Calculated properties

At the HSE level, Al(Hf)–In(Hf) in monoclinic HfO2 (space group P21/c) shows a pair binding energy (Al(Hf)^{-1} + In(Hf)^{-1} -> (Al(Hf)-In(Hf))^{-2}, positive if bound) of 0.02 eV. At the r²SCAN level, a vacancy of In next to interstitial H in bixbyite In2O3 (space group Ia-3) (remark: the host may rearrange around v_In–H_i(+1)) shows a pair binding energy (V(In)^{0} + H(i)^{+1} -> (V(In)-H(i))^{+1}, positive if bound) of 1.35 eV.